Simulation summary

r2SCAN gives Cu4IBr2Cl (I-42m, no. 121) a shortest Cu–Cl distance of 2.33 Å, a shortest Cu–Br distance of 2.47 Å and a shortest Cu–I distance of 2.57 Å.

r2SCAN+rVV10 predicts that Na2GaPaS5 (Cmc2_1, no. 36) has a shortest Ga–S distance of 2.15 Å, a shortest Pa–S distance of 2.47 Å and a shortest Na–S distance of 2.82 Å.

r2SCAN predicts that MoPd5Ag2 (I4/mmm) has a shortest Mo–Pd distance of 2.72 Å, a Pd–Pd nearest-neighbor distance of 2.72 Å and an Ag–Ag nearest-neighbor distance of 2.81 Å.

r2SCAN gives CaPtIn2 (Cmcm) a shortest Pt–In distance of 2.77 Å and a shortest Ca–Pt distance of 2.97 Å.

r2SCAN gives Er3FeSi3 (C2/m) a shortest Fe–Si distance of 2.37 Å, a Si–Si nearest-neighbor distance of 2.49 Å and a shortest Er–Si distance of 2.88 Å.

r2SCAN predicts that CrPd12Sb3 (P4/mmm, no. 123) has a shortest Pd–Sb distance of 2.74 Å, a shortest Cr–Pd distance of 2.78 Å and a Pd–Pd nearest-neighbor distance of 2.78 Å.

r2SCAN predicts that ScCoRhIn (F-43m, no. 216) has a shortest Co–In distance of 2.75 Å, a shortest Sc–Co distance of 2.75 Å and a shortest Sc–Rh distance of 2.75 Å.

r2SCAN+U gives ScVO3 (R-3, no. 148) a shortest V–O distance of 2.01 Å and a shortest Sc–O distance of 2.04 Å.